Relaxed structures from a DFT study of Pb on Sn's site in free-standing monolayer 1T-SnSe2

They can include metastable forms and reference structures, such as a clean host or a free molecule. Learned potentials proposed many of the starting structures, and made any amorphous part.

A slab (PbSe72Sn35), relaxed in rev-vdW-DF2:
108
Lattice="23.0873 0 0 -11.5437 19.9942 0 0 0 19" pbc="T T F"
Se 5.787 1.115 7.904
Se 9.625 1.116 7.904
Se 13.463 1.116 7.903
Se 17.301 1.116 7.903
Se 2 1.154 7.87
Se 21.088 1.154 7.869
Se 0 4.447 7.893
Se 7.7 4.445 7.912
Se 11.544 4.446 7.913
Se 15.388 4.446 7.911
Se 3.86 4.454 7.904
Se 19.227 4.454 7.903
Se -1.928 7.776 7.895
Se 1.928 7.776 7.895
Se 5.779 7.778 7.906
Se 9.622 7.775 7.915
Se 13.466 7.775 7.916
Se 17.309 7.778 7.906
Se -3.851 11.106 7.897
Se 0 11.107 7.892
Se 3.851 11.106 7.896
Se 7.698 11.101 7.908
Se 11.544 11.104 7.916
Se 15.39 11.101 7.909
Se -5.774 14.436 7.897
Se -1.925 14.44 7.891
Se 1.925 14.44 7.891
Se 5.774 14.436 7.897
Se 9.618 14.424 7.907
Se 13.471 14.424 7.908
Se 11.544 17.684 7.871
Se -7.693 17.77 7.896
Se -3.846 17.775 7.895
Se 0 17.776 7.894
Se 3.846 17.775 7.894
Se 7.694 17.77 7.895
Pb 0 -0.001 9.499
Sn 3.867 0 9.501
Sn 7.705 0 9.501
Sn 11.544 0 9.501
Sn 15.383 0 9.5
Sn 19.221 0 9.499
Sn -1.933 3.348 9.498
Sn 1.934 3.348 9.5
Sn 5.776 3.334 9.51
Sn 9.622 3.333 9.512
Sn 13.466 3.333 9.511
Sn 17.312 3.334 9.509
Sn -3.852 6.672 9.502
Sn 0 6.668 9.492
Sn 3.853 6.672 9.502
Sn 7.698 6.665 9.513
Sn 11.544 6.665 9.517
Sn 15.39 6.666 9.514
Sn -5.771 9.997 9.505
Sn -1.924 9.999 9.493
Sn 1.924 9.998 9.493
Sn 5.772 9.997 9.504
Sn 9.62 9.995 9.516
Sn 13.468 9.995 9.516
Sn -7.691 13.322 9.506
Sn -3.846 13.329 9.494
Sn 0 13.329 9.49
Sn 3.847 13.329 9.494
Sn 7.692 13.322 9.504
Sn 11.544 13.325 9.515
Sn -9.61 16.645 9.503
Sn 9.61 16.645 9.502
Sn -5.768 16.66 9.494
Sn -1.923 16.661 9.492
Sn 1.923 16.661 9.491
Sn 5.769 16.66 9.493
Se 3.85 2.223 11.107
Se 7.698 2.218 11.108
Se 11.544 2.218 11.108
Se 15.39 2.218 11.107
Se 19.237 2.223 11.105
Se 0 2.308 11.128
Se -1.927 5.567 11.097
Se 1.927 5.568 11.098
Se 5.77 5.556 11.109
Se 9.619 5.553 11.115
Se 13.468 5.553 11.115
Se 17.318 5.556 11.109
Se -3.845 8.892 11.101
Se 0 8.889 11.093
Se 3.846 8.892 11.1
Se 7.693 8.887 11.111
Se 11.544 8.886 11.117
Se 15.395 8.887 11.113
Se -5.764 12.217 11.102
Se -1.922 12.219 11.092
Se 1.922 12.22 11.092
Se 5.765 12.217 11.101
Se 9.616 12.218 11.112
Se 13.472 12.218 11.113
Se -7.684 15.542 11.101
Se -3.844 15.55 11.093
Se 0 15.549 11.091
Se 3.845 15.55 11.092
Se 7.684 15.542 11.1
Se 11.544 15.549 11.11
Se -9.544 18.841 11.131
Se 9.545 18.841 11.13
Se -5.757 18.879 11.099
Se -1.919 18.879 11.098
Se 1.92 18.879 11.098
Se 5.758 18.879 11.097

A slab (PbSe72Sn35, charge -1, net moment 1 μB), relaxed in rev-vdW-DF2:
108
Lattice="23.0873 0 0 -11.5437 19.9942 0 0 0 19" pbc="T T F"
Se 2.057 1.187 7.85
Se 5.79 1.113 7.907
Se 9.632 1.115 7.905
Se 13.457 1.115 7.905
Se 17.3 1.115 7.91
Se 21.03 1.188 7.853
Se 7.699 4.444 7.913
Se 11.544 4.44 7.914
Se 15.388 4.445 7.913
Se -0.001 4.454 7.89
Se 3.859 4.456 7.908
Se 19.229 4.455 7.91
Se -1.92 7.784 7.892
Se 1.92 7.785 7.892
Se 5.781 7.783 7.905
Se 9.618 7.776 7.914
Se 13.47 7.777 7.914
Se 17.306 7.782 7.905
Se -3.85 11.105 7.892
Se 0 11.106 7.889
Se 3.85 11.106 7.893
Se 7.694 11.096 7.904
Se 11.544 11.105 7.912
Se 15.394 11.095 7.904
Se -5.761 14.438 7.89
Se -1.924 14.44 7.888
Se 1.926 14.441 7.889
Se 5.762 14.438 7.891
Se 9.615 14.424 7.908
Se 13.473 14.424 7.907
Se 11.544 17.62 7.85
Se -7.685 17.767 7.888
Se -3.84 17.765 7.889
Se 0.001 17.775 7.892
Se 3.842 17.765 7.891
Se 7.686 17.766 7.89
Sn 3.855 0.001 9.499
Sn 7.702 -0.001 9.5
Sn 11.545 0 9.501
Sn 15.388 0 9.501
Sn 19.236 0.001 9.502
Sn -1.926 3.334 9.503
Sn 1.926 3.336 9.498
Sn 5.768 3.33 9.513
Sn 9.618 3.331 9.512
Sn 13.469 3.331 9.512
Sn 17.318 3.332 9.514
Sn -3.85 6.668 9.502
Sn 0 6.659 9.489
Sn 3.85 6.669 9.501
Sn 7.694 6.664 9.512
Sn 11.543 6.664 9.514
Sn 15.392 6.664 9.512
Sn -5.771 9.997 9.5
Sn -1.923 9.994 9.489
Sn 1.924 9.994 9.49
Sn 5.772 9.997 9.5
Sn 9.62 9.999 9.511
Sn 13.468 9.999 9.512
Sn -7.692 13.325 9.499
Sn -3.848 13.329 9.487
Sn 0.001 13.329 9.485
Sn 3.85 13.329 9.489
Sn 7.694 13.324 9.501
Sn 11.543 13.334 9.513
Sn -9.616 16.656 9.5
Sn -5.774 16.664 9.486
Sn -1.925 16.662 9.487
Sn 1.925 16.663 9.489
Sn 5.774 16.663 9.489
Sn 9.615 16.658 9.5
Pb -11.541 19.991 9.5
Se 3.859 2.226 11.111
Se 7.702 2.228 11.11
Se 11.544 2.218 11.108
Se 15.385 2.23 11.111
Se 19.229 2.227 11.114
Se 0.002 2.375 11.149
Se -1.929 5.569 11.094
Se 1.93 5.569 11.093
Se 5.783 5.555 11.11
Se 9.618 5.553 11.111
Se 13.468 5.553 11.111
Se 17.304 5.556 11.111
Se -3.849 8.898 11.097
Se 0 8.889 11.089
Se 3.85 8.899 11.097
Se 7.694 8.888 11.107
Se 11.544 8.887 11.111
Se 15.394 8.888 11.108
Se -5.762 12.211 11.095
Se -1.925 12.217 11.086
Se 1.925 12.218 11.086
Se 5.762 12.211 11.096
Se 9.624 12.208 11.11
Se 13.465 12.209 11.109
Se -7.685 15.539 11.091
Se -3.844 15.548 11.086
Se 3.844 15.549 11.089
Se 7.685 15.537 11.093
Se 11.543 15.541 11.111
Se 0 15.553 11.086
Se -9.485 18.807 11.149
Se -5.754 18.879 11.091
Se -1.912 18.878 11.096
Se 1.914 18.879 11.096
Se 5.757 18.879 11.093
Se 9.488 18.806 11.15

A slab (PbSe72Sn35, charge -2), relaxed in rev-vdW-DF2:
108
Lattice="23.0873 0 0 -11.5437 19.9942 0 0 0 19" pbc="T T F"
Se 2.113 1.219 7.833
Se 20.975 1.218 7.83
Se 11.544 17.553 7.832
Se 5.79 1.112 7.914
Se 9.638 1.116 7.906
Se 13.448 1.116 7.904
Se 17.298 1.112 7.91
Se 7.699 4.444 7.917
Se 11.543 4.436 7.918
Se 15.388 4.444 7.914
Se 0.001 4.46 7.882
Se 3.859 4.456 7.913
Se 19.228 4.457 7.91
Se -1.913 7.794 7.885
Se 1.913 7.794 7.886
Se 5.786 7.788 7.906
Se 9.614 7.778 7.919
Se 13.473 7.778 7.918
Se 17.301 7.789 7.904
Se -3.851 11.106 7.891
Se 0 11.105 7.888
Se 3.851 11.106 7.891
Se 7.692 11.088 7.906
Se 11.544 11.104 7.916
Se 15.396 11.089 7.906
Se -5.75 14.441 7.887
Se -1.926 14.441 7.889
Se 1.926 14.44 7.888
Se 5.75 14.44 7.885
Se 9.614 14.423 7.912
Se 13.475 14.423 7.913
Se -7.681 17.764 7.885
Se -3.837 17.753 7.888
Se -0.001 17.774 7.891
Se 3.837 17.753 7.884
Se 7.682 17.763 7.882
Sn 3.842 0 9.502
Sn 7.698 -0.001 9.501
Sn 11.544 -0.001 9.5
Sn 15.389 -0.001 9.498
Sn 19.245 0 9.497
Sn -1.921 3.326 9.497
Sn 1.92 3.326 9.5
Sn 5.762 3.326 9.52
Sn 9.615 3.329 9.516
Sn 13.472 3.33 9.514
Sn 17.325 3.326 9.515
Sn -3.849 6.666 9.498
Sn 0 6.654 9.482
Sn 3.849 6.666 9.5
Sn 7.692 6.661 9.516
Sn 11.544 6.664 9.518
Sn 15.396 6.662 9.514
Sn -5.772 9.997 9.5
Sn -1.924 9.992 9.485
Sn 1.924 9.992 9.485
Sn 5.772 9.996 9.501
Sn 9.62 10.001 9.516
Sn 13.468 10.001 9.515
Sn -7.694 13.327 9.501
Sn -3.852 13.331 9.487
Sn 0 13.329 9.484
Sn 3.852 13.331 9.485
Sn 7.695 13.327 9.499
Sn 11.544 13.34 9.518
Sn -9.622 16.666 9.501
Sn -5.781 16.667 9.485
Sn -1.928 16.664 9.487
Sn 1.928 16.663 9.485
Sn 5.781 16.667 9.481
Sn 9.622 16.666 9.499
Pb -11.544 19.992 9.5
Se 3.861 2.229 11.118
Se 7.707 2.239 11.115
Se 11.544 2.218 11.109
Se 15.381 2.239 11.112
Se 19.226 2.229 11.114
Se -1.932 5.57 11.085
Se 1.931 5.57 11.087
Se 5.793 5.553 11.115
Se 9.618 5.552 11.114
Se 13.47 5.552 11.112
Se 17.295 5.553 11.112
Se -3.853 8.904 11.093
Se 0 8.889 11.085
Se 3.852 8.904 11.094
Se 7.693 8.887 11.11
Se 11.544 8.888 11.113
Se 15.394 8.887 11.109
Se -5.758 12.204 11.095
Se -1.93 12.214 11.083
Se 1.93 12.215 11.083
Se 5.758 12.205 11.094
Se 9.63 12.2 11.114
Se 13.457 12.2 11.115
Se -7.685 15.536 11.089
Se -3.845 15.549 11.087
Se 3.845 15.549 11.084
Se 7.685 15.536 11.086
Se 11.543 15.536 11.117
Se 0.001 15.557 11.083
Se -5.754 18.881 11.089
Se -1.905 18.878 11.095
Se 1.906 18.878 11.093
Se 5.754 18.881 11.085
Se -0.001 2.442 11.167
Se -9.429 18.772 11.17
Se 9.427 18.773 11.167
